Computed values

an adlayer of HfCp on Hf/N-terminated HfN(100) (surface cell area 1.54 nm²) was studied in rev-vdW-DF2 (remark: lies above a mixture of thinner and denser layers in rev-vdW-DF2), where its work function at a coverage of 1.3 per nm² equals 3.11 eV, its adsorbate Bader charge, averaged over the adlayer, at 1.3 adsorbates/nm² equals 0.17 e, its work function at a coverage of 1.9 per nm² equals 3.17 eV, its adsorbate Bader charge, averaged over the adlayer, at 1.9 adsorbates/nm² equals 0.17 e, its work function at a coverage of 3.2 per nm² equals 3.10 eV and its adsorbate Bader charge, averaged over the adlayer, at 3.2 adsorbates/nm² equals 0.12 e.
initially bare ZrN(100), after adsorbing 19.1 Cl per nm² (0.84 nm² cell) was studied in RPBE//r2SCAN+rVV10 (remark: a rebuilt layer, which a real surface needn't reach; its electronic state is in doubt; the slab may be too thin), where its surface work function equals 4.32 eV and its ΔWF vs. unmodified surface equals 2.19 eV.
Within rev-vdW-DF2, an adlayer of atomic O on Al-terminated D023-ZrAl3(110) (1.47 nm² cell) (remark: the surface itself rearranges) is found to have a work function at a coverage of 21.1 per nm² of 5.27 eV, a work function at a coverage of 21.8 per nm² of 5.06 eV and an adsorbate Bader charge, averaged over the adlayer, at 21.8 adsorbates/nm² of -1.63 e.
N adsorbed on clean Ru(10-10), coverage 2.2 nm⁻² (0.92 nm² surface cell) was studied in RPBE//r2SCAN+rVV10 (remark: r2SCAN+rVV10 missed its lab check on level shifts; r2SCAN+rVV10's magnetism here may be an artefact), where its surface work function equals 4.87 eV and its ΔWF vs. unmodified surface equals 0.31 eV.
Within rev-vdW-DF2, an Al/Cu-terminated η2-CuAl(001) slab (axes b < c < a) with adsorbed CH (surface cell area 1.23 nm²) (remark: the surface itself rearranges) is found to have a work function at a coverage of 5.7 per nm² of 4.00 eV, an adsorbate Bader charge, averaged over the adlayer, at 5.7 adsorbates/nm² of -1.76 e, a work function at a coverage of 8.1 per nm² of 4.05 eV, an adsorbate Bader charge, averaged over the adlayer, at 8.1 adsorbates/nm² of -1.79 e, a work function at a coverage of 9.7 per nm² of 3.85 eV and an adsorbate Bader charge, averaged over the adlayer, at 9.7 adsorbates/nm² of -1.81 e.
A free-standing 0.56 nm diameter [111] nanowire of OsSi [Pm-3m] (10 atoms per repeat, as Os5Si5) was studied in PBEsol on rescaled r2SCAN geometries (remark: this method missed its lab check on elements' work functions; partly reconstructed from the ideal cut), where its Φ equals 4.89 eV.
A free-standing (100) slab, 1.05 nm thick, of OsAl [Pm-3m] (7-atomic-layer slab with two Al-terminated surfaces) was studied in r2SCAN (remark: this method missed its lab check on elements' work functions), where its Φ equals 3.06 eV.
Within RPBE//r2SCAN+rVV10, F adsorbed on clean Rh(111), coverage 24.1 nm⁻² (0.75 nm² surface cell) (remark: a rebuilt layer, which a real surface needn't reach; r2SCAN+rVV10 missed its lab check on level shifts; r2SCAN+rVV10's magnetism here may be an artefact) is found to have a surface work function of 7.87 eV and a ΔWF vs. unmodified surface of 2.88 eV.
Within r2SCAN+rVV10, NbN (100) surface, bare before adsorption, with 10.3 × 10¹⁴ H atoms/cm² adsorbed (0.78 nm² surface cell) (remark: a rebuilt layer, which a real surface needn't reach) is found to have a surface work function of 4.14 eV and a ΔWF vs. unmodified surface of 0.96 eV.
Within RPBE on rescaled r2SCAN geometries, a free-standing (0001) slab, 2.08 nm thick, of Pt2Al3 [P-3m1] (20-atomic-layer slab, Al-terminated on both sides, unrelaxed spacing of 0.97 Å to the subsurface Pt layer) (remark: this method missed its lab check on elements' work functions) is found to have a Φ of 4.16 eV.